{"formula": "[Ge(C2H3O2)(OH)3(H2O)] species in an aqueous medium", "case": "trigonal bipyramidal, singlet, ligand bound by 1 carboxyl O; ligand, in any protonation state: acetate", "xc": "ωB97M-V/SMD//B3LYP-D4 with no outer waters", "Ge–ligand Wiberg bond order (carboxyl O donor)": 0.51, "lowest Ge–OH WBI": 0.75, "maximum Ge–OH Wiberg bond index": 0.78, "WBI for the Ge–O_water bond": 0.32}